Calculations on the dissociation of adsorbed CH3CH2I into adsorbed CH2CH2I and H on the Ru(0001) surface precovered with 1.9 MeCp ligands per nm² (1.59 nm² cell) with optB88-vdW//rev-vdW-DF2 (remark: the same calculation in rev-vdW-DF2 missed its lab check on clean surfaces' barriers; an adsorbed state may be short-lived; the saddle is mainly another motion than the bond's breaking; further bonds break past the saddle; the top lies below the separated reactants or products) yield a reverse activation barrier from the separately adsorbed products of -0.07 eV.